Be2S3Zn in Fdd2, No. 43 by DFT (r2SCAN) → B/G 1.63, longitudinal wave velocity 7.27 km s⁻¹, transverse speed of sound 4.22 km s⁻¹, mean sound velocity vm 4.68 km s⁻¹, Debye temperature (ΘD) 553 K, minimum lattice thermal conductivity 1.4 W m-1 K-1
GaRh2Sc in Fm-3m, No. 225 by DFT (r2SCAN) (remark: metallic, and in good metals electrons carry most of the heat) → B/G 2.02, longitudinal wave velocity 5.79 km s⁻¹, transverse speed of sound 3.16 km s⁻¹, mean sound velocity vm 3.53 km s⁻¹, Debye temperature (ΘD) 428 K, minimum lattice thermal conductivity 1.1 W m-1 K-1
InMn2Ti3 in P4/mmm, No. 123 by DFT (r2SCAN) (remark: metallic, and in good metals electrons carry most of the heat) → B/G 2.06, longitudinal wave velocity 6.08 km s⁻¹, transverse speed of sound 3.30 km s⁻¹, mean sound velocity vm 3.68 km s⁻¹, Debye temperature (ΘD) 445 K, minimum lattice thermal conductivity 1.2 W m-1 K-1
B12Ba7Ir12 in R-3m, No. 166 by DFT (r2SCAN) (remark: metallic, and in good metals electrons carry most of the heat) → B/G 2.51, longitudinal wave velocity 4.23 km s⁻¹, transverse speed of sound 2.16 km s⁻¹, mean sound velocity vm 2.42 km s⁻¹, Debye temperature (ΘD) 273 K, minimum lattice thermal conductivity 0.68 W m-1 K-1
Ba3FeO9Sn2 in P-3m1, No. 164 by r2SCAN+U (remark: metallic, and in good metals electrons carry most of the heat) → B/G 1.81, longitudinal wave velocity 6.13 km s⁻¹, transverse speed of sound 3.46 km s⁻¹, mean sound velocity vm 3.85 km s⁻¹, Debye temperature (ΘD) 480 K, minimum lattice thermal conductivity 1.3 W m-1 K-1
C16H12CoO6 in P21/c by r2SCAN+rVV10 → B/G 2.21, longitudinal wave velocity 5.09 km s⁻¹, transverse speed of sound 2.70 km s⁻¹, mean sound velocity vm 3.02 km s⁻¹, Debye temperature (ΘD) 426 K, minimum lattice thermal conductivity 1.3 W m-1 K-1
NdNi9Si2 in I41/amd by DFT (r2SCAN) (remark: metallic, and in good metals electrons carry most of the heat) → B/G 2.19, longitudinal wave velocity 6.01 km s⁻¹, transverse speed of sound 3.20 km s⁻¹, mean sound velocity vm 3.58 km s⁻¹, Debye temperature (ΘD) 463 K, minimum lattice thermal conductivity 1.3 W m-1 K-1
Ge3Mg4Sr in P4/mmm, No. 123 by DFT (r2SCAN) (remark: metallic, and in good metals electrons carry most of the heat) → B/G 1.24, longitudinal wave velocity 5.48 km s⁻¹, transverse speed of sound 3.41 km s⁻¹, mean sound velocity vm 3.76 km s⁻¹, Debye temperature (ΘD) 396 K, minimum lattice thermal conductivity 0.86 W m-1 K-1